{"compound": "rhombohedral Mg2AlCr3S8", "space_group": "R-3m", "method": "Boltzmann equation in r2SCAN", "remark": "without scattering by spins", "anisotropy factor κ_lat(max)/κ_lat(min) at T = 300 K from the BTE with the r2SCAN meta-GGA": 1.11, "smallest principal value of the lattice thermal conductivity tensor at 300 K from the Boltzmann transport equation with r²SCAN [W/mK]": 16.89, "mean phonon thermal conductivity at 300 K calculated with the r2SCAN functional [W/mK]": 18.08}
{"compound": "cubic Al8BiAs7", "space_group": "F-43m", "method": "Boltzmann equation in r2SCAN", "anisotropy factor κ_lat(max)/κ_lat(min) at T = 300 K from the BTE with the r2SCAN meta-GGA": 1.00, "smallest principal value of the lattice thermal conductivity tensor at 300 K from the Boltzmann transport equation with r²SCAN [W/mK]": 37.71, "average frequency-normalised phonon linewidth at 300 K (Boltzmann transport, r2SCAN) [%]": 0.31, "mean phonon thermal conductivity at 300 K calculated with the r2SCAN functional [W/mK]": 37.7}
{"compound": "Ag2CuTaTe4", "space_group": "P-42m", "method": "Boltzmann equation in r2SCAN+rVV10", "anisotropy factor κ_lat(max)/κ_lat(min) at T = 300 K from the BTE with the r2SCAN meta-GGA": 1.32, "smallest principal value of the lattice thermal conductivity tensor at 300 K from the Boltzmann transport equation with r²SCAN [W/mK]": 2.57, "r2SCAN+vdW average phonon linewidth-to-frequency ratio at 300 K [%]": 2.0, "r2SCAN BTE lattice thermal conductivity at 300 K, averaged over x, y and z [W/mK]": 2.84}
{"compound": "corundum-type Tl2O3", "method": "Boltzmann equation in r2SCAN", "remark": "without scattering by electrons", "anisotropy factor κ_lat(max)/κ_lat(min) at T = 300 K from the BTE with the r2SCAN meta-GGA": 1.15, "smallest principal value of the lattice thermal conductivity tensor at 300 K from the Boltzmann transport equation with r²SCAN [W/mK]": 6.07, "r2SCAN BTE lattice thermal conductivity at 300 K, averaged over x, y and z [W/mK]": 6.70}